Cs$_{2}$Sn$_{2}$Cl$_{3}$Br$_{3}$ (space group Pmm2)
functional: PET-MAD-S 1.6+D3(BJ) (machine-learned potential)
formation enthalpy: -1.62 eV/atom

Ag$_{2}$Li$_{2}$OI$_{2}$ (space group I4/mmm)
functional: PBEsol+D3
formation enthalpy: -0.99 eV/atom

Ti4PtNi3Si4 (space group Pm)
functional: MACE-MPA-0 (machine-learned potential)
formation enthalpy: -0.89 eV/atom

ZrW$_{2}$N$_{3}$ (space group Immm)
functional: PBEsol
formation enthalpy: -0.67 eV/atom

Pb$_{2}$ZrTiO$_{6}$ (space group P4/mmm), relaxed from P4/mmm
functional: MACE-MPA-0 (machine-learned potential)
formation enthalpy: -2.47 eV/atom

Rb$_{2}$ZnSeSO$_{6}$ (space group R-3m)
functional: LAK
remark: doubtful: it includes the strain energy of another functional's geometry
formation enthalpy: -1.66 eV/atom

Sn$_{4}$Se$_{5}$S$_{3}$ (space group Cm)
functional: PET-MAD-S 1.6 (machine-learned potential)
formation enthalpy: -0.45 eV/atom

Zn5S3Se2 (space group I-4m2)
functional: PET-OMAD-S (machine-learned potential)
formation enthalpy: -0.76 eV/atom

Cu4SbAs (space group P4mm)
functional: PBE
formation enthalpy: 0.03 eV/atom

Pb6SSe5 (space group C2/m)
functional: PET-OMat-S (machine-learned potential)
formation enthalpy: -0.56 eV/atom

PbGe$_{2}$SiO$_{8}$ (space group P2)
functional: SCAN
remark: doubtful: it includes the strain energy of another functional's geometry
formation enthalpy: -1.79 eV/atom

In$_{2}$Ga$_{3}$P$_{5}$ (space group R3m)
functional: PBEsol
formation enthalpy: -0.30 eV/atom

MoCrSi$_{2}$ (space group P2$_{1}$)
functional: r2SCAN
remark: doubtful: it includes the strain energy of another functional's geometry
formation enthalpy: -0.17 eV/atom

MoFeCo$_{2}$P$_{2}$ (space group P-62m)
functional: r2SCAN
remark: doubtful
formation enthalpy: -0.50 eV/atom

In3AlN4 (space group Pm)
functional: PBEsol
formation enthalpy: -0.32 eV/atom

Co6IrNi (space group P-6m2)
functional: PET-OMat-S (machine-learned potential)
formation enthalpy: 0.00 eV/atom